Ca4SbAsO (space group Pnma, #62) by r2SCAN+rVV10 -> net magnetic moment 0.00 μB per atom
Ba2TaO3(BO3) (space group P21) by r2SCAN -> shear modulus 42 GPa, Young's modulus 111 GPa
FeMn2OF5 (space group P-421m, #113) by r2SCAN+U -> energy above competing phases 27 meV/atom
PtTl2F6 (space group P-3m1, #164) by HSE06 -> theoretical least direct gap 3.99 eV
Fe9Zr2Si8 (space group P6/mmm, #191) by r2SCAN -> volume 12.9 Å³ per atom
CuBiSe2 (space group R-3m, #166) by r2SCAN -> formation energy -0.21 eV per atom [lab value: CuBiSe2 (phase not stated): formation enthalpy -105.9 kJ/mol (298 K, EMF)]
half-Heusler LiGaSn (space group F-43m) by r2SCAN -> theoretical band gap 0.00 eV
RuFeLaO6 (space group P21/m, #11) by r2SCAN+U -> volume 12.8 Å³ per atom
Be2Eu2AsP (space group P-6m2, #187) by r2SCAN, from the elastic constants -> longitudinal sound speed of a polycrystal 4.97 km/s, shear sound speed of a polycrystal 3.15 km/s, Debye temperature from the elastic constants 387 K
KCsGe2I6 (space group R3, #146) by r2SCAN+rVV10 -> formation energy -0.87 eV per atom
FeBi2LiS5 (space group P2/m, #10) by r2SCAN -> density 4.91 g/cm³, energy above competing phases 31 meV/atom, cohesive energy 3.46 eV/atom
Fe5Be2P (space group Ima2) by r2SCAN -> formation energy -0.18 eV per atom
PbTl2F6 (space group Fm-3m, #225) by r2SCAN+rVV10 -> net magnetic moment 0.00 μB per atom
Lu4Ba3O9 (space group R32, #155) by PBE -> density 7.88 g/cm³, energy above competing phases 9 meV/atom, cohesive energy 6.32 eV/atom
MgRa2PoO6 (space group Fm-3m, #225) by HSE06 -> theoretical band gap 1.79 eV
Be22Mo (space group Fd-3m, #227) by r2SCAN -> bulk modulus 134 GPa
Pt3NiKO8 (space group R-3m, #166) by r2SCAN+U -> net magnetic moment 0.08 μB per atom
Rb2PdTeO5 (space group Imma) by r2SCAN -> shear modulus 49 GPa, Young's modulus 124 GPa
FeReB (space group Pnma, #62), spin polarisation off by r2SCAN -> bulk modulus 379 GPa
La5Sb3As (space group P63/mcm, #193) by PET-OMat, Reuss's bound at 300 K (on a structure that the potential relaxed and DFT didn't) -> Reuss bulk modulus at 300 K by a learned potential 46 GPa
calcium nitride (Ca3N2) (space group F-43m, #216) by r2SCAN -> formation energy -0.79 eV per atom [lab value: Ca3N2 (hexagonal): formation enthalpy -432 kJ/mol]
KNaS (space group P-62m) by r2SCAN -> theoretical least direct gap 2.72 eV
VUF6 (space group Fm-3m, #225) by r2SCANh -> net magnetic moment 0.62 μB per atom
Cs2PtF6 (space group P-3m1) by PBE -> formation energy -2.18 eV per atom
CaCu5-type Co5Th, double counting: fixed, kelvin: 600 by PBEsol+DMFT at 600 K with a fixed double counting -> magnetic ions' share of the states at the poorer edge of the gap by DMFT, taken as 0 if there is no gap or a wide band sets it 0.0 %
SrRu2O6 (space group P-31m), transition: Néel by r2SCAN linear response, Monte Carlo -> Néel temperature by linear response 355 K [lab value: Néel temperature 560 K]
FeCsO2 (space group Pnma, #62) by PBE -> density 4.84 g/cm³, cohesive energy 4.47 eV/atom
V2SI2 (space group P-3m1) by r2SCAN+rVV10 -> volume 24.4 Å³ per atom
Fe2CaSiO6 (space group C2, #5) by r2SCAN -> density 4.00 g/cm³, energy above competing phases 23 meV/atom, cohesive energy 5.77 eV/atom
CrRuBr6 (space group P-62m) by r2SCAN+U+rVV10 -> largest atomic moment 2.88 μB, magnetisation 0.00 T, lead of parallel spins over the best other order -19 meV per magnetic atom
MoFeBr6 (space group Cc, #9) by r2SCAN+rVV10 -> largest atomic moment 3.86 μB, magnetisation 0.11 T, lead of parallel spins over the best other order -101 meV per magnetic atom
Cs2KTaS4 (space group P212121) by r2SCAN -> theoretical band gap 3.26 eV